Computed values

Formula, Space group, System, Functional, Remark, Result
gamma-FeH₂Ti, "Cmmm, #65", -0.8% biaxial strain in the (001) plane, DFT (PBE), -, "density of states within about 0.2 eV of the Fermi level 0.693 states/eV per atom; spin polarisation near the Fermi level -4.02 %; largest spin moment on one atom 0.221 μB; energy relative to the unstrained cell 0.595 meV/atom; mean in-plane stress, positive in tension -1.862 GPa"
CoPtSi4, P4/mmm, -, optB88-vdW, -, density of states within about 0.2 eV of the Fermi level 0.225 states/eV per atom
Bi₃Sc₂Tl, "P6̄m2, #187", -, DFT (PBEsol), -, density of states within about 0.2 eV of the Fermi level 0.644 states/eV per atom
HfMn₂V, "Fm3̄m, #225", -, BLYP, doubtful, density of states within about 0.2 eV of the Fermi level 0.709 states/eV per atom; mean Fermi velocity 3.821 10⁵ m/s; spin polarisation near the Fermi level -42.67 %; largest spin moment on one atom 0.689 μB
C₅Nb₂Si₃, "R3m, #160", -, DFT (PBE), -, density of states within about 0.2 eV of the Fermi level 0.378 states/eV per atom
Al₂Sn, "Immm, #71", +1.6% biaxial strain in the (010) plane, PBEsol+D3(BJ), -, density of states within about 0.2 eV of the Fermi level 0.470 states/eV per atom; mean Fermi velocity 13.66 10⁵ m/s
GeMgS₆Y₂, "P6̄m2, #187", at 2 GPa, DFT-LDA, -, density of states within about 0.2 eV of the Fermi level 0.338 states/eV per atom
stannous selenide (SnSe), "P4₂/mmc, #131", on the lattice of PtSe, r²SCAN+rVV10, doubtful, density of states within about 0.2 eV of the Fermi level 0.474 states/eV per atom
Cr₃Ga₂W₃, "Pmm2, #25", -, optB88-vdW, -, density of states within about 0.2 eV of the Fermi level 0.641 states/eV per atom
Ge₂NiSi₂Zr, "C2, #5", -, r2SCAN meta-GGA, -, density of states within about 0.2 eV of the Fermi level 0.475 states/eV per atom
stannite copper manganese tin selenide, -, on the lattice of Cu2HgSnSe4, DFT (PBEsol), -, density of states within about 0.2 eV of the Fermi level 0.203 states/eV per atom; spin polarisation near the Fermi level 8.76 %; largest spin moment on one atom 4.103 μB
Ni4SiGe3, Pm, +2% uniaxial strain along [010], DFT-LDA, -, density of states within about 0.2 eV of the Fermi level 0.290 states/eV per atom
NbMnN, I-4m2, -, DFT (PBEsol), -, density of states within about 0.2 eV of the Fermi level 0.682 states/eV per atom; spin polarisation near the Fermi level -30.37 %; largest spin moment on one atom 3.106 μB
ClCu₂N, "C2, #5", on the lattice of Cu2NBr, DFT (PBEsol), doubtful, density of states within about 0.2 eV of the Fermi level 0.270 states/eV per atom
Cr₃Si₄V, "R3, #146", -, DFT (PBEsol), -, density of states within about 0.2 eV of the Fermi level 0.911 states/eV per atom
KTi2TaO6, P4mm, at 10 GPa, AM05, not the ground state, density of states within about 0.2 eV of the Fermi level 0.275 states/eV per atom; spin polarisation near the Fermi level 74.74 %; largest spin moment on one atom 1.173 μB